Simulation summary

formula  symmetry  method  computed Eg [eV]
Na2HgS2  Ibam  r²SCAN  1.6